{"formula": "ordered Cd0.5Zn0.5O", "sg": "Pna21, No. 33", "case": "(0 1 0) surface plane, t_film = 10.3 Å", "xc": "DFT (PBEsol)", "electron affinity χ [eV]": 5.3}
{"formula": "In5GaAs2Sb4", "sg": "C2", "case": "(100) surface, 20.1 Å film", "xc": "DFT-LDA", "remark": "doubtful: it includes the strain energy of another functional's geometry", "surface energy σ [J/m²]": 0.6}
{"formula": "Pt2Zr2Te2SSe5", "sg": "Pm, No. 6", "xc": "r2SCAN+rVV10", "D(E) averaged from about 0.4 eV below to about 0.4 eV above E_F [states/eV per atom]": 0.146, "energy of mixing ΔE_mix (reference states: Zr2Pt2S3Se5 and Zr2Pt2Te3Se5, both in space group Pm) [meV/atom]": 30.39}
{"formula": "SrTa4O11", "sg": "P6322", "case": "Fe substituting for Ta (site 2 of 2), 1 in 8", "xc": "HSE06 hybrid DFT", "remark": "doubtful", "substitutional energy [eV]": 8.9}
{"formula": "Pd3S4", "sg": "Fd-3m, No. 227", "case": "Cl at the S position, 1-in-32 replacement", "xc": "PET-MAD-S 1.6 (machine-learned potential)", "substitutional energy [eV]": 0.0}
{"formula": "ordered In0.625Al0.375P", "sg": "Cm, No. 8", "case": "neutral Cu at an interstitial site, simulation box of 32 atoms", "xc": "r2SCAN meta-GGA", "maximum host-atom displacement [angstrom]": 0.080}
{"formula": "Zr2TaSe6", "sg": "P-1", "case": "Sb substituting for Se (next to 2 Ta and 1 Zr), 1 in 24", "xc": "rVV10", "D(E) averaged from about 0.4 eV below to about 0.4 eV above E_F [states/eV per atom]": 0.350}
{"formula": "Au2In", "case": "(101) film, about 9 Å thick, with Sn for the outermost In", "xc": "DFT (PBEsol)", "mean distance to the closest neighbouring atom [angstrom]": 2.752, "thickness t measured between outermost atomic centres [angstrom]": 7.626, "separation between a replacement atom and the closest atom in the rest of the thin film [angstrom]": 2.743}